Computed values

crystal, system, theory, remark, result
amorphous indium gallium zinc oxide with an atomic ratio of In:Ga:Zn = 1:1:4, "Zn atom (bonded to 4 O; 3.21 Å from the defect) at an O vacancy holding two H (charge +2; as one H on metal and a hydroxyl; the missing O was bonded to 1 Ga and 2 Zn; nearest metals Ga at 1.8 Å, Zn at 1.9 Å, Zn at 2.9 Å, Ga at 3.3 Å and Zn at 3.4 Å)", r2SCAN, "such values missed their lab check; a learned potential made the glass; the sign means little, as η is near 1", ⁶⁷Zn quadrupole coupling C_Q (eQV_zz/h) 14.0 MHz; asymmetry parameter η of the electric field gradient tensor 0.98
InGaZnO4 in a low-density amorphous state at 5.24 g/cm³, "Zn atom (bonded to 4 O; 3.09 Å from the defect) at an O vacancy holding one H (charge -1; as H on metal; the missing O was bonded to 2 Ga and 1 Zn; nearest metals Ga at 1.8 Å, Zn at 2.0 Å, Ga at 2.8 Å, Zn at 3.1 Å and Zn at 3.6 Å)", LAK on r2SCAN geometries, "such values missed their lab check; a learned potential made the glass; it may ionize in a larger cell; metals trap two of the electrons, and in HSE06 such forms are almost never as stable as charge +1", ⁶⁷Zn quadrupole coupling C_Q (eQV_zz/h) 38.3 MHz
amorphous In-Ga-Zn oxide (In:Ga:Zn = 2:2:1), "Zn atom (neighbours O at 2.02, 2.15, 2.18, 2.19 and 2.29 Å; H at 1.76 Å; nearest metal Ga at 3.05 Å; 1.76 Å from the defect) at interstitial H (charge -1; as H on metal; nearest metals Zn at 1.8 Å, In at 1.8 Å, Ga at 2.5 Å, Ga at 3.1 Å and In at 3.2 Å)", LAK on r2SCAN geometries, such values missed their lab check; a learned potential made the glass; usually not the lowest form at this charge, ⁶⁷Zn quadrupole coupling C_Q (eQV_zz/h) -12.1 MHz; asymmetry parameter η of the electric field gradient tensor 0.55
amorphous Ga-Zn mixed oxide with a molar Ga-to-Zn ratio of 1:1, "Zn atom (bonded to 4 O; 3.89 Å from the defect) at an O vacancy (charge +2; the missing O was bonded to 2 Ga and 1 Zn; nearest metals Ga at 1.9 Å, Ga at 2.0 Å, Zn at 2.2 Å, Zn at 3.1 Å and Ga at 3.2 Å)", r2SCAN, such values missed their lab check; a learned potential made the glass, ⁶⁷Zn quadrupole coupling C_Q (eQV_zz/h) 27.7 MHz; asymmetry parameter η of the electric field gradient tensor 0.64
amorphous Ga-Zn mixed oxide with a molar Ga-to-Zn ratio of 1:2, "Zn atom (bonded to 4 O; 3.49 Å from the defect) at an O vacancy (charge 0; the missing O was bonded to 2 Ga and 1 Zn; nearest metals Ga at 1.6 Å, Ga at 1.6 Å, Zn at 2.9 Å, Zn at 3.4 Å and Zn at 3.4 Å)", r2SCAN, such values missed their lab check; a learned potential made the glass; includes a lasting rearrangement of the glass, ⁶⁷Zn quadrupole coupling C_Q (eQV_zz/h) -20.0 MHz; asymmetry parameter η of the electric field gradient tensor 0.21
amorphous indium gallium zinc oxide with an atomic ratio of In:Ga:Zn = 2:1:2, "Zn atom (bonded to 3 O; 3.60 Å from the defect) at interstitial H (charge -1; as a hydroxyl; nearest metals In at 2.6 Å, Zn at 2.7 Å, In at 2.7 Å, In at 2.7 Å and In at 2.8 Å)", r2SCAN, "such values missed their lab check; a learned potential made the glass; it may ionize in a larger cell; metals trap two of the electrons, and in HSE06 such forms are almost never as stable as charge +1; includes a lasting rearrangement of the glass", ⁶⁷Zn quadrupole coupling C_Q (eQV_zz/h) 54.9 MHz; asymmetry parameter η of the electric field gradient tensor 0.13
amorphous indium gallium zinc oxide with an atomic ratio of In:Ga:Zn = 1:2:1, "Zn atom (bonded to 4 O; 3.80 Å from the defect) at an O vacancy holding two H (charge +2; as one H on metal and a hydroxyl; the missing O was bonded to 1 In, 2 Ga and 1 Zn; nearest metals Ga at 1.7 Å, Ga at 2.2 Å, In at 2.4 Å, Zn at 2.5 Å and Zn at 3.6 Å)", LAK on r2SCAN geometries, "such values missed their lab check; a learned potential made the glass; the sign means little, as η is near 1", ⁶⁷Zn quadrupole coupling C_Q (eQV_zz/h) 16.8 MHz
amorphous In-Zn oxide (In:Zn = 1:3), "Zn atom (bonded to 4 O; 2.95 Å from the defect) at an O vacancy (charge +2; the missing O was bonded to 3 In and 1 Zn; nearest metals In at 2.0 Å, In at 2.2 Å, In at 2.6 Å, Zn at 2.8 Å and Zn at 2.9 Å)", HSE06 on r2SCAN geometries, such values missed their lab check; a learned potential made the glass; includes a lasting rearrangement of the glass, ⁶⁷Zn quadrupole coupling C_Q (eQV_zz/h) 21.6 MHz
amorphous indium gallium zinc oxide with an atomic ratio of In:Ga:Zn = 4:2:3, "Zn atom (bonded to 4 O; 3.64 Å from the defect) at an O vacancy (charge 0; the missing O was bonded to 2 In and 2 Ga; nearest metals Ga at 1.5 Å, Ga at 1.9 Å, In at 2.4 Å, In at 2.5 Å and Zn at 3.5 Å)", r2SCAN, such values missed their lab check; a learned potential made the glass; it may ionize in a larger cell, ⁶⁷Zn quadrupole coupling C_Q (eQV_zz/h) -24.3 MHz; asymmetry parameter η of the electric field gradient tensor 0.66
amorphous In-Ga-Zn oxide (In:Ga:Zn = 2:1:3), "Zn atom (neighbours O at 1.88, 1.91, 1.94 and 2.12 Å; nearest metal Ga at 2.88 Å; 2.39 Å from the defect) at interstitial H (charge +1; as a hydroxyl; nearest metals Zn at 2.4 Å, Zn at 2.4 Å, In at 2.7 Å, In at 2.8 Å and In at 2.8 Å)", HSE06 on r2SCAN geometries, such values missed their lab check; a learned potential made the glass, ⁶⁷Zn quadrupole coupling C_Q (eQV_zz/h) -25.1 MHz; asymmetry parameter η of the electric field gradient tensor 0.84
amorphous In-Zn mixed oxide with a molar In-to-Zn ratio of 1:2, "Zn atom (bonded to 3 O; 2.83 Å from the defect) at an O vacancy holding one H (charge -1; as H on metal; the missing O was bonded to 1 In and 3 Zn; nearest metals In at 1.9 Å, Zn at 1.9 Å, Zn at 2.3 Å, Zn at 2.4 Å and Zn at 3.6 Å)", HSE06 on r2SCAN geometries, "such values missed their lab check; a learned potential made the glass; it may ionize in a larger cell; metals trap two of the electrons, and in HSE06 such forms are almost never as stable as charge +1", ⁶⁷Zn quadrupole coupling C_Q (eQV_zz/h) 45.9 MHz
amorphous indium gallium zinc oxide with an atomic ratio of In:Ga:Zn = 1:4:1, "Zn atom (bonded to 4 O at 1.88 to 1.96 Å), defect-free, melt-quenched sample 1", LAK on r2SCAN geometries, such values missed their lab check; a learned potential made the glass, ⁶⁷Zn quadrupole coupling C_Q (eQV_zz/h) -15.1 MHz
amorphous indium gallium zinc oxide with an atomic ratio of In:Ga:Zn = 1:3:2, "Zn atom (neighbours O at 1.85, 1.90 and 1.93 Å; nearest metal Ga at 3.11 Å; 2.38 Å from the defect) at interstitial H (charge +1; as a hydroxyl; nearest metals Zn at 2.4 Å, Ga at 2.4 Å, In at 2.7 Å, Zn at 3.1 Å and In at 3.1 Å)", r2SCAN, such values missed their lab check; a learned potential made the glass, ⁶⁷Zn quadrupole coupling C_Q (eQV_zz/h) 51.7 MHz; asymmetry parameter η of the electric field gradient tensor 0.36
amorphous In-Zn mixed oxide with a molar In-to-Zn ratio of 1:1, "Zn atom (bonded to 4 O at 1.93 to 1.98 Å) (the lower in coupling of 2 such), defect-free, melt-quenched sample 3", r2SCAN with semicore states, such values missed their lab check; a learned potential made the glass, ⁶⁷Zn quadrupole coupling C_Q (eQV_zz/h) 19.4 MHz
amorphous In-Ga-Zn oxide (In:Ga:Zn = 1:3:6), "Zn atom (bonded to 4 O; 3.07 Å from the defect) at interstitial H (charge +1; as a hydroxyl; nearest metals Zn at 2.4 Å, Zn at 2.5 Å, Zn at 2.7 Å, Ga at 2.9 Å and In at 2.9 Å)", r2SCAN, such values missed their lab check; a learned potential made the glass, ⁶⁷Zn quadrupole coupling C_Q (eQV_zz/h) 25.9 MHz; asymmetry parameter η of the electric field gradient tensor 0.88
amorphous indium gallium zinc oxide with an atomic ratio of In:Ga:Zn = 5:1:3, "Zn atom (bonded to 4 O; 3.22 Å from the defect) at an O vacancy (charge +2; the missing O was bonded to 2 In and 1 Zn; nearest metals Zn at 2.2 Å, In at 2.3 Å, In at 2.7 Å, Zn at 3.2 Å and In at 3.3 Å)", LAK on r2SCAN geometries, such values missed their lab check; a learned potential made the glass, ⁶⁷Zn quadrupole coupling C_Q (eQV_zz/h) -17.8 MHz
amorphous indium gallium zinc oxide with an atomic ratio of In:Ga:Zn = 2:1:1, "Zn atom (bonded to 4 O; 3.90 Å from the defect) at an O vacancy holding two H (charge +2; as one H on metal and a hydroxyl; the missing O was bonded to 1 In, 1 Ga and 2 Zn; nearest metals In at 1.8 Å, Zn at 2.0 Å, Zn at 2.2 Å, Ga at 2.4 Å and Zn at 3.6 Å)", HSE06 on r2SCAN geometries, "such values missed their lab check; a learned potential made the glass; the sign means little, as η is near 1", ⁶⁷Zn quadrupole coupling C_Q (eQV_zz/h) -22.1 MHz
amorphous indium gallium zinc oxide with an atomic ratio of In:Ga:Zn = 5:1:6, "Zn atom (bonded to 4 O; 3.00 Å from the defect) at interstitial H (charge +1; as a hydroxyl; nearest metals Zn at 2.2 Å, Zn at 2.3 Å, Zn at 2.4 Å, In at 2.8 Å and In at 2.9 Å)", LAK on r2SCAN geometries, such values missed their lab check; a learned potential made the glass, ⁶⁷Zn quadrupole coupling C_Q (eQV_zz/h) 13.4 MHz
amorphous In-Ga-Zn oxide (In:Ga:Zn = 10:1:1), "Zn atom (neighbours O at 1.91, 1.96, 2.02 and 2.08 Å; nearest metal In at 3.06 Å; 2.66 Å from the defect) at interstitial H (charge +1; as a hydroxyl; nearest metals In at 2.5 Å, In at 2.7 Å, Zn at 2.7 Å, In at 2.9 Å and In at 3.1 Å)", LAK on r2SCAN geometries, such values missed their lab check; a learned potential made the glass, ⁶⁷Zn quadrupole coupling C_Q (eQV_zz/h) 36.8 MHz; asymmetry parameter η of the electric field gradient tensor 0.65
amorphous In-Zn mixed oxide with a molar In-to-Zn ratio of 1:5, "Zn atom (with a share of the trapped electrons; neighbours O at 1.93, 2.01 and 2.13 Å; nearest metal Zn at 2.66 Å; 1.6 Å from the defect) at an O vacancy (charge 0; the missing O was bonded to 1 In and 3 Zn; nearest metals Zn at 1.6 Å, Zn at 1.7 Å, In at 2.2 Å, Zn at 2.6 Å and Zn at 3.1 Å)", LAK on r2SCAN geometries, such values missed their lab check; a learned potential made the glass, ⁶⁷Zn quadrupole coupling C_Q (eQV_zz/h) -17.3 MHz; asymmetry parameter η of the electric field gradient tensor 0.68